DFT results

Crystal; Symmetry; Method; v_t (polycrystal) [km/s]; θ_D from the mean sound velocity [K]
monoclinic Sb2TeSe2; C2/m; PET-OMat-S+D3(BJ) (machine-learned potential); 1.693; 184.5
orthorhombic ordered Zn0.375Cd0.625Se0.125Te0.875; Pmm2; Stillinger-Weber (force field); 1.929; 204.4
Ba4Pt4In2SnPbGe8; I4mm; MACE-MPA-0 (machine-learned potential); 1.774; 204.2
Pt2AgAuGa4; Pm; r2SCAN; 1.839; 240.4
cubic ordered Zr0.75Ti0.25NiGe; P-43m; PBE0; 3.570; 467.0
hexagonal CrMoRu6; P-6m2; r2SCAN; 3.813; 530.6
orthorhombic MgTa2Se4; Pnnm; SOGGA; 2.438; 297.7
monoclinic Sc3Ag3Te4Se2; C2/m; PET-MAD-S 1.6+D3(BJ) (machine-learned potential); 1.715; 198.2